First-principles data

SnPt<sub>3</sub>S<sub>8</sub> [C2/m, No. 12], biaxially strained by +2.4% in the (100) plane by r2SCAN+rVV10 -> electron effective mass 0.41 m_0
C<sub>10</sub>H<sub>6</sub>P<sub>4</sub>O<sub>4</sub> [Fmmm, No. 69] by DFT (LDA) (remark: doubtful: the gap is so narrow that the bands may be inverted) -> electron effective mass 0.17 m_0
CBr<sub>3</sub>F<sub>3</sub>Ge [C2/m, No. 12], under 3 GPa by r2SCAN+rVV10 -> electron effective mass 1.36 m_0
SrPbSSe [R3m, No. 160] by LDA+U -> electron effective mass 0.22 m_0
C<sub>12</sub>H<sub>16</sub>CdN<sub>2</sub>O<sub>8</sub> [C2/m, No. 12], under 6 GPa by r2SCAN+D3(BJ)-ATM -> electron effective mass 1.50 m_0
Au2CdGeS4 [Pmn21], -0.8% biaxial strain in the (100) plane by DFT (r2SCAN) -> electron effective mass 0.52 m_0
C20H16Br2 [P-1], at 1.5 GPa by vdW-DF3-opt1 -> electron effective mass 1.58 m_0
Ruddlesden-Popper Sr<sub>2</sub>TiO<sub>4</sub> [I4/mmm, No. 139], strained +4.5% in shear between [110] and [001] by SOGGA11 (remark: doubtful) -> electron effective mass 0.68 m_0